DD-PBE0 on HSE06 geometries gives the point defect Rh_Ga in wurtzite GaN (charge -1, spin 3/2, about C3v symmetry, nucleus: Ga with 4 N at 1.95 Å, 5.19 Å from the atom with the most spin) a quadrupole coupling eQVzz/h of ⁶⁹Ga of -0.47 MHz and a net spin on the atom (in its Voronoi cell) of 0.003 electrons.
r2SCAN on HSE06 geometries predicts that Fe_Ga–S_O in beta-Ga2O3 [C2/m, No. 12] (charge 0, spin 5/2, on the O site with 3 Ga at a mean 1.91 Å and the Ga site with 6 O at a mean 2.00 Å, about C1 symmetry, nucleus: Ga with 4 O at 1.83 to 1.86 Å, 3.35 Å from the atom with the most spin) has a quadrupole coupling eQVzz/h of ⁶⁹Ga of -14.3 MHz and a net spin on the atom (in its Voronoi cell) of 0.007 electrons.